Simulation summary

A Zr atom (in C12H34N4Zr; bonded to 4 N, and to O of the surface) of reacted Zr(NEtMe)4 (turned into C12H34N4Zr (with H2 from the slab, on O)) on amorphous SiO2 with 4.1 OH per nm² (coverage 0.69 per nm²) was studied in r2SCAN+rVV10 (remark: one small patch, and a learned potential made the glass; the surface is metastable, as it has a lower form; other products may be lower), where its min. Zr-N bond distance equals 2.03 Å, its longest Zr–N bond length equals 2.43 Å, its d(Zr–O_surf) equals 1.98 Å and its vertical distance above the highest heavy atom of the adsorbate-free surface equals 1.5 Å.